Computed values

Task: estimate the PBEsol on HSE06 geometries result for interstitial Au in β-Si3N4 [P63/m] (charge 0, spin 1/2, about C3h symmetry, nucleus: Si with 4 N at 1.73 to 1.77 Å, 2.7 Å from the atom with the most spin, mean of 3 alike) (remark: the isotropic part lacks core polarization).
Answer: ²⁹Si isotropic hyperfine coupling constant 1.59 MHz and anisotropic ²⁹Si hyperfine constant b (A∥ = a + 2b) -0.64 MHz

Q: What does r2SCAN on HSE06 geometries give for P on Si's site next to a vacancy of C in 4H-SiC [P63mc] (4H polytype, charge +2, spin 1/2, on the quasi-cubic site of C and the quasi-cubic site of Si, about C3v symmetry, nucleus: Si with 3 C at 1.85 to 1.86 Å, 3.25 Å from the atom with the most spin, mean of 3 alike) (remark: the isotropic part lacks core polarization)?
A: The ²⁹Si isotropic hyperfine coupling constant is -51.9 MHz and the anisotropic ²⁹Si hyperfine constant b (A∥ = a + 2b) is -7.53 MHz.

Q: What does PBEsol on HSE06 geometries give for Si_i in alpha-quartz SiO2 [P3_221] (charge +3, spin 1/2, about C1 symmetry, nucleus: Si with 4 O at 1.58 to 1.79 Å, part of the defect, 3.64 Å from the atom with the most spin) (remark: this charge is never the stable one; the isotropic part lacks core polarization)?
A: The ²⁹Si isotropic hyperfine coupling constant is -11.0 MHz and the anisotropic ²⁹Si hyperfine constant b (A∥ = a + 2b) is -1.27 MHz.

Q: What does hybrid DFT (HSE06) give for Mg_Si in Si (charge 0, spin 1, about C3v symmetry, nucleus: Si with 3 Si at 2.32 to 2.33 Å and 1 Mg at 2.61 Å, with the most spin, mean of 3 alike) (remark: the isotropic part lacks core polarization)?
A: The ²⁹Si isotropic hyperfine coupling constant is -36.6 MHz and the anisotropic ²⁹Si hyperfine constant b (A∥ = a + 2b) is -19.3 MHz.